| Crystal | Case | Theory | Mean Hf bond length inside a domain [Å] | Mean Zr bond length inside a domain [Å] | Mean Hf bond length at the domain wall [Å] | Mean Zr bond length at the domain wall [Å] | Mean Zr bond length at the transition state for domain-wall motion [Å] | Mean Hf bond length at the transition state for domain-wall motion [Å] |
|---|---|---|---|---|---|---|---|---|
| (011)-oriented head-to-tail 90° domain wall in the Pca21 phase of Hf0.5Zr0.5O2 | a twin that exchanges b and c, by the operation (a,c,-b), cations ordered in planes that alternate along a | r²SCAN+rVV10 | 2.144 | 2.159 | 2.168 | 2.162 | 2.183 | 2.178 |